Simulation summary

compound	symmetry	case	functional	remark	result
rhombohedral CdCN₂(011̄2) covered by cubic Pt(100)	-	-	r2SCAN+rVV10	this method failed a lab check: work of separation	W_sep 1.32 J m⁻²
Fe₈Co₂Ga	C2/m, No. 12	(010) slab	r²SCAN	-	surface energy per unit area 2.43 J m⁻²